First-principles data

Calculations on a neutral B interstitial in TiNbRu4Al2 in R-3m (32-atom cell, from the pure elements) with MACE-MPA-0 (machine-learned potential) yield a ΔEf of 1.81 eV.

Calculations on trigonal Hf1 N3 Ti1 Zr1 in P3m1, #156 with SevenNet-0 (machine-learned potential) yield an elastic constant C44 of 146.3 GPa, a ν_VRH of 0.325, an isotropic aggregate VP of 6.812 km/s, a shear sound speed (polycrystalline) of 3.466 km/s and a θD from the mean sound velocity of 516.8 K.

Calculations on cubic Br1 Cl3 K4 in Im-3m, #229 with PBEsol yield an atomic volume of 27.0 Å³ per atom.

With revTPSS, we obtain for monoclinic Cs4 Se1 Te5 in Cm, #8 (remark: doubtful: it includes the strain energy of another functional's geometry) an E_form of -0.81 eV atom⁻¹.